First-principles data

crystal, case, theory, remark, result
amorphous HfO₂ with 6.7 OH per 100 Å² of surface, "reaction [C6H6N]* + HfCp(OMe)3 → OMe* + [C6H6N]Hf(C5H5)(OMe)2 (HfCp(OMe)3 = (cyclopentadienyl)trimethoxohafnium) at a full inhibitor layer of aniline (bound by aniline + OH* → C6H6N* + H2O; 4.2 per nm²), 1.19 nm² cell", r²SCAN+rVV10, not checked against measurements; one patch of a glass that a learned potential made, "transition-state level, with the zero of energy at the separated reactants 0.88 eV; barrier height measured from the adsorbed state 1.61 eV; reaction energy to the adsorbed products, relative to the separated reactants -0.79 eV; reaction energy from the separated reactants to the separated products -0.05 eV"
bare TiN(100) slab, "reaction Ru(EtCp)(NC4H4) → Ru(EtCp)* + NC4H4* (Ru(EtCp)(NC4H4) = (ethylcyclopentadienyl)(pyrrolyl)ruthenium) at a full inhibitor layer of butanethiol (bound by BuSH → C4H9S* + ½ H2; 5.6 per nm²), less one molecule per cell,, 1.78 nm² cell", optB88-vdW//r²SCAN+rVV10, "not checked against measurements; from a constrained structure, not a true saddle; the reference layer relaxed to a lower form", "transition-state level, with the zero of energy at the separated reactants 3.77 eV; barrier height measured from the adsorbed state 4.50 eV; ΔE_TS = E_TS(with inhibitor) − E_TS(without inhibitor), best site on each surface 4.37 eV"